According to PBEsol ΔSCF on r²SCAN+rVV10 geometries, a surface Pt atom (bonded to 9 Pt, and to Al of the adsorbate; 0.1 Å above the adsorbate-free surface's top heavy atom; one of 2 alike) beside the adsorbed product of the step AlMe2(OiPr) → AlMe(OiPr)* + Me* on adsorbate-free Pt(111) (coverage 0.94 per nm²) (remark: its lab check passed, but had no case like this; the program warned about the relaxation's electronic state; the product may have lower forms) has a Pt 4f7/2 core-level binding energy (CLBE, Fermi-level reference, aligned to one measured peak) of 71.01 eV and a platinum 4f7/2 core-electron binding energy shift (ΔCEBE) from the same level in the substrate of -0.05 eV.